LAK on r2SCAN geometries run on amorphous InGaZnO4, Zn atom (bonded to 4 O; 2.89 Å from the defect) at an O vacancy holding one H (charge -1; as H on metal; the missing O was bonded to 1 Ga and 2 Zn; nearest metals Zn at 1.9 Å, Ga at 2.0 Å, Zn at 2.1 Å, Ga at 2.6 Å and Zn at 2.9 Å) (remark: such values missed their lab check; a learned potential made the glass; metals trap two of the electrons, and in HSE06 such forms are almost never as stable as charge +1; includes a lasting rearrangement of the glass) finished: C_Q (e²qQ/h) of ⁶⁷Zn = -12.6 MHz